According to DFT (r2SCAN), GaSbI6 (space group R-3) has an electric field gradient V_zz at the Ga site of 18.70 10²¹ V/m², a field-gradient asymmetry (V_xx − V_yy)/V_zz at the Ga nucleus of 0.00, a NQR frequency ν_NQR of gallium-69 of 38.67 MHz and a ⁶⁹Ga quadrupole coupling constant of 77.34 MHz.
At the G₀W₀@r2SCAN level, fluorite-type BiO2 shows a reduction in band dispersion at E_F by G₀W₀ corrections to r²SCAN of 2 %, an occupied quasiparticle bandwidth from one-shot GW on r2SCAN of 11.13 eV and a G_0W_0(r²SCAN) QP spectral weight Z at the Fermi energy of 0.61.
According to r2SCANh, chalcopyrite ZnSiAs2 (space group I-42d) has an average volume per atom of 21 Å³ per atom.
According to DFT (r2SCAN), La3Sc2Ga3O12 garnet has an average volume per atom of 13 Å³ per atom.
At the r2SCAN, Reuss's bound at 300 K level, TlRaO3 (space group Pm-3m) shows a Reuss bulk modulus K_R at room temperature (r2SCAN) of 93.2 GPa.
At the r2SCAN+rVV10 level, Rb2AgAlSb2 (space group Ibam) shows a computed lowest direct bandgap of 1.31 eV.
At the r2SCAN+rVV10 level, SnSb2 (space group P-3m1) shows a computed E_g of 0.0 eV.
At the linear response in r2SCAN level, Mo4TcSiB2 (space group Amm2) shows a λ_ep of 0.78.
At the DFT (r2SCAN) level, the (010) surface of Cs9AuO (space group Cmmm) shows a γ_surf of 0.1 J/m².
According to r2SCAN+rVV10, MgPtH (space group P-6m2) has a magnetic moment per atom of 0.0 μB per atom.
At the r2SCAN+rVV10 level, SrHfP2 (space group R-3m) shows a magnetic moment per atom of 0.0 μB per atom.
At the derived from AMSET without the carriers' screening of phonons (r2SCAN's bands fitted to HSE06's, with spin-orbit coupling), and from the phonons' Boltzmann equation (r2SCAN+rVV10) level, Ag2CdP8 (space group P2_1/c) (temperature: 300) shows a p-type zT_max at room temperature using the computed κ_lat of 0.16.
At the r2SCAN with the gap of HSE06, with independent particles level, orthorhombic LiInS2 shows a largest principal static electronic refractive index n(0) of 2.17 and an effective single-oscillator energy of 6.6 eV.
According to r2SCAN+U, K15NaNi8O16 (space group Cm) has a magnetic moment per atom of 0.0 μB per atom.
According to DFT (r2SCAN), the (0 1 0) surface of AgSe (space group Pbca) has a γ_surf of 0.3 J/m².
At the r2SCANh level, YbMgB24C4 (space group Imm2) shows a magnetic moment per atom of 0.0 μB per atom.
At the hybrid DFT (HSE06) level, calcite-type ScBO3 shows a computed E_g of 6.3 eV.
At the DFT (r2SCAN) level, the (210) surface of Li2AuAlAs2 (space group Pna21) (remark: perhaps lowered by a distortion) shows a γ_surf of 0.6 J/m².
According to Boltzmann equation in r2SCAN+U, FeSc(BO3)2 (space group R-3) (temperature: 300, grain: 20) has a mean fractional linewidth ⟨Γ/ω⟩ at room temperature from the r2SCAN+U phonon Boltzmann equation of 1.10 % and a wave-like tunneling fraction of the lattice thermal conductivity at room temperature from the Boltzmann transport equation with r2SCAN+U of 2.00 %.
According to hybrid DFT (HSE06), TlCdAsSe3 (space group Pmn2_1) has a computed lowest direct bandgap of 2.06 eV.
According to r2SCAN+rVV10, SnBi3Sb6 (space group R-3m) has a transport spin polarisation P_t (negative for minority spin) of 0.00 %, an rms Fermi velocity of 4.99 10⁵ m/s, a minimum directional plasma frequency of 1.41 eV, a resistivity–mean free path product of 88.0 10⁻¹⁶ Ω m², a ρ_0λ along the optimal transport axis of 74.5 10⁻¹⁶ Ω m² and a resistivity–mean free path product along the least favorable axis of 137.7 10⁻¹⁶ Ω m².
At the DFT (r2SCAN) level, K2SnSi3O9·H2O (space group P2_12_12_1) (remark: or more) shows a hole effective mass in the heaviest direction of 50 m_e.
At the DFT (r2SCAN) level, the (0001) surface of Ta6Mo2FeBe3 (space group P-3m1) shows a γ_surf of 2.9 J/m².
At the a thermal average over PBEsol's bands (fitted to HSE06's, with spin-orbit coupling) level, SrZnOTe (space group P6_3mc) (carriers: holes) shows a conductivity effective mass of holes from the HSE06 band structure of 0.321 m_e.